First-principles data

r2SCAN run on Sc6Co7Al16 in Fm-3m finished: colour parameter L* = 74, a* coordinate in CIELAB color space = 0.00, colour coordinate b* = -2, C*ab = 2